1. FeSn5 (space group I4/mcm): PET-OMat-S (machine-learned potential) G_VRH 15.48 GPa, Hill-averaged Young's modulus 42.21 GPa, C11 80.94 GPa, C12 25.54 GPa, C13 41.82 GPa, C33 86.98 GPa
2. Bi2CN2O2 (space group P-3m1), +2.4% biaxial strain parallel to (10-10): r2SCAN theoretical direct gap E_g,dir 2.543 eV
3. Na5Co2S4Br (space group I4mm): PBEsol+DMFT largest lasting magnetic moment of any d shell in the paramagnetic regime 2.754 μB, maximum instantaneous local moment of a d shell 2.804 μB
4. Co2PtNi3 (space group P3m1), -1.2% biaxial strain in the (0001) plane: MACE-MPA-0 (machine-learned potential) strain energy 5.011 meV atom⁻¹, average in-plane normal stress (+ tensile, − compressive) -5.705 GPa